A N-on-B antisite neighboring interstitial H (N_B–H_i) in h-boron nitride (No. 194) (at the measured lattice, charge -2, spin 1/2, about C1 symmetry, nucleus: N with 3 B at 1.43 to 1.47 Å, 3.06 Å from the atom with the most spin) was studied in r2SCAN on HSE06 geometries (remark: in a test radical the isotropic part was over 25% off the all-electron value), where its isotropic ¹⁴N hyperfine coupling a equals 5.61 MHz and its axial ¹⁴N hyperfine coupling b (A∥ = a + 2b) equals 0.90 MHz.
Ni on Si's site in Si2N2O (Cmc21) (charge 0, spin 2, about C1 symmetry, nucleus: N with 2 Si at 1.70 Å and 1 Ni at 1.84 Å, 1.84 Å from the atom with the most spin) was studied in PBEsol on HSE06 geometries, where its isotropic ¹⁴N hyperfine coupling a equals 9.50 MHz, its axial ¹⁴N hyperfine coupling b (A∥ = a + 2b) equals -2.16 MHz, its quadrupole coupling eQVzz/h of ¹⁴N equals -0.82 MHz and its net spin on the atom (in its Voronoi cell) equals 0.355 electrons.
Mg substituting for Al neighboring Mg substituting for Al (MgAl–MgAl) in w-aluminum nitride (charge +1, spin 3/2, about C1 symmetry, nucleus: N with 3 Al at 1.90 to 1.93 Å and 1 Mg at 2.12 Å, 3.27 Å from the atom with the most spin) was studied in r2SCAN on HSE06 geometries (remark: in a test radical the isotropic part was over 25% off the all-electron value), where its isotropic ¹⁴N hyperfine coupling a equals 9.63 MHz and its axial ¹⁴N hyperfine coupling b (A∥ = a + 2b) equals 8.42 MHz.
Mn substituting for Ga neighboring Sn substituting for Ga (MnGa–SnGa) in hexagonal gallium(III) nitride (charge 0, spin 5/2, about C1 symmetry, nucleus: N with 2 Ga at 1.92 to 1.93 Å, 1 Sn at 2.00 Å and 1 Mn at 2.09 Å, 2.09 Å from the atom with the most spin) was studied in DD-PBE0 on HSE06 geometries, where its isotropic ¹⁴N hyperfine coupling a equals 1.89 MHz, its axial ¹⁴N hyperfine coupling b (A∥ = a + 2b) equals 0.37 MHz, its quadrupole coupling eQVzz/h of ¹⁴N equals -1.80 MHz and its net spin on the atom (in its Voronoi cell) equals 0.070 electrons.
Within r2SCAN on HSE06 geometries, interstitial Ir in β-Si3N4 (P63/m) (charge 0, spin 1/2, about C1 symmetry, nucleus: N with 3 Si at 1.74 to 1.79 Å and 1 Ir at 2.43 Å, 2.43 Å from the atom with the most spin) (remark: in a test radical the isotropic part was over 25% off the all-electron value) is found to have an isotropic ¹⁴N hyperfine coupling a of 32.8 MHz and an axial ¹⁴N hyperfine coupling b (A∥ = a + 2b) of 7.25 MHz.